compound & symmetry & system & functional & remark & result \\
\hline
Lu2TaNbN4O2 & Pm & - & PBEsol & doubtful & directional harmonic mean hole mass ⟨1/m$_h$*⟩⁻¹ 1.431 m₀ \\
Na$_4$Ga$_4$As$_3$P & No. 1 & - & r2SCAN & - & directional harmonic mean hole mass ⟨1/m$_h$*⟩⁻¹ 0.534 m₀ \\
HgAs$_2$ & No. 33 & - & LAK & doubtful & directional harmonic mean hole mass ⟨1/m$_h$*⟩⁻¹ 0.346 m₀ \\
K2LaNb5O15 & P4/mbm & -3.6% biaxial strain in the (001) plane & r2SCAN & - & directional harmonic mean hole mass ⟨1/m$_h$*⟩⁻¹ 3.256 m₀; energy difference ΔE with respect to the unstrained lattice 41.49 meV/atom; mean in-plane stress σ$_∥$ (positive = tensile) -14.25 GPa \\
Mg$_2$ZnHgSSe$_3$ & No. 6 & at 1 GPa & LMBJ & - & directional harmonic mean hole mass ⟨1/m$_h$*⟩⁻¹ 0.496 m₀ \\
C18H10Cl2 & P-1 & at 6 GPa & r2SCAN+rVV10 & - & directional harmonic mean hole mass ⟨1/m$_h$*⟩⁻¹ 1.663 m₀ \\
NaLiV$_2$Se$_3$S & No. 12 & +3% biaxial strain in the (001) plane & PBEsol & doubtful: the gap is so narrow that the bands may be inverted & directional harmonic mean hole mass ⟨1/m$_h$*⟩⁻¹ 1.227 m₀ \\
ordered NaI$_{1.5}$Br$_{0.5}$ & No. 12 & - & PBEsol & doubtful & directional harmonic mean hole mass ⟨1/m$_h$*⟩⁻¹ 1.399 m₀ \\
ScSeCl & Pmmn & - & LDA & - & directional harmonic mean hole mass ⟨1/m$_h$*⟩⁻¹ 0.507 m₀ \\
BaGe2O5 & C2/m & - & PBEsol & - & directional harmonic mean hole mass ⟨1/m$_h$*⟩⁻¹ 4.165 m₀ \\
Ga4AlAs3Sb2 & Imm2 & at 1 GPa & HLE16 & - & directional harmonic mean hole mass ⟨1/m$_h$*⟩⁻¹ 0.104 m₀ \\
Mg$_2$SiO$_4$ (dimagnesium silicate) & No. 36 & - & revTPSS & doubtful & directional harmonic mean hole mass ⟨1/m$_h$*⟩⁻¹ 1.238 m₀ \\
ordered NaSe$_{0.5}$S$_{0.5}$ & No. 186 & -0.8% biaxial strain in the (10-10) plane & LDA & doubtful & directional harmonic mean hole mass ⟨1/m$_h$*⟩⁻¹ 0.576 m₀ \\
NbSBr2 & C2 & - & rev-vdW-DF2 & doubtful & directional harmonic mean hole mass ⟨1/m$_h$*⟩⁻¹ 7.228 m₀ \\
NaGaSTe & Ima2 & at 4.5 GPa & TASK & - & directional harmonic mean hole mass ⟨1/m$_h$*⟩⁻¹ 0.725 m₀ \\
Pb3O4 & Pbam & - & SOGGA11 & - & directional harmonic mean hole mass ⟨1/m$_h$*⟩⁻¹ 0.753 m₀ \\